tetragonal IrPt2Al3 (space group P4/mmm, tetragonal) by r2SCAN → Re(ε) at 633 nm -3.9, dielectric loss factor ε″ at 633 nm wavelength 9.1